Crystal; Symmetry; Case; Method; Remark; Defect formation energy E^f for a mid-gap Fermi level [eV]
ordered Hg0.5Cd0.5O; C2/m, monoclinic; substitutional nitrogen impurity at the oxygen site, μi fixed by the host's decomposition phases; r2SCAN with HSE06 band edges; The perfect crystal gains by a distortion that a defect or a carrier set off in another calculation, so it is probably unstable at 0 K, and these numbers are for the undistorted form; 4.30
BaMgTe2; Pnma, orthorhombic; antisite magnesium on the barium sublattice, in the growth environment that most promotes this defect; r2SCAN+rVV10 with HSE06 band edges; -; 0.58
Y3CuGeSe7; P6_3, hexagonal; substitutional zirconium impurity at the yttrium site, in the growth environment that most promotes this defect; r2SCAN with HSE06 band edges; -; 0.86
MgCd2Se2S; Cmc21; N on Se's site, in the growth that favours it most; r2SCAN+rVV10 with HSE06 band edges; further charges may be stable; 2.79